Calculated properties

Formula & System & Theory & Remark & Areal density of contacts from the film's O to the electrode's Zr [per nm²] & Shortest length of contacts from the film's O to the electrode's Zr [Å] & Mean length of contacts from the film's O to the electrode's Zr [Å] & Areal density of contacts from the film's Hf to the electrode's Zr [per nm²] & Shortest length of contacts from the film's Hf to the electrode's Zr [Å] & Mean length of contacts from the film's Hf to the electrode's Zr [Å] \\
\hline
a shorted capacitor of polar (Pca21) HfO2 (001) between N-ended ZrN(111) electrodes & 8 cation planes thick, rock-salt ZrN strained to fit the film, abrupt single-domain model, polarization counted from cubic fluorite, at the interface that the polarization points away from & r2SCAN+rVV10 & not checked against measurements; the electrode is strained by up to 6.9%; an electrode reconstructed; the film reconstructed here & 7.6 & 2.13 & 2.15 & 11.5 & 3.27 & 3.73 \\